When a surface Ti atom (bonded to 6 Si, and to O, Cl and Mo of the adsorbate; 0.1 Å above the adsorbate-free surface's top heavy atom) beside reacted MoOCl4 (split into Cl2Mo (on Si and Ti), O (on Si and Ti) and 2 × Cl (on Ti)) on clean C54-TiSi2(001) slab (surface coverage 0.64 nm⁻²) is calculated with RPBE ΔSCF on r²SCAN+rVV10 geometries (remark: its lab check passed, but had no case like this; the thin slab distorts; the surface is metastable, as it has a lower form; its calibration, in a metal, may not carry over; other products may be lower), the Ti 2p3/2 binding energy (referenced to the Fermi level, calibrated to one measured line) is 454.11 eV.